Calculated properties

Q: What does AM05 give for a neutral vacant Ni site (Va_Ni) in MoRu2Ni (#123) (32-atom cell, from the pure elements) (remark: doubtful: it includes the strain energy of another functional's geometry)?
A: The formation energy is 3.23 eV.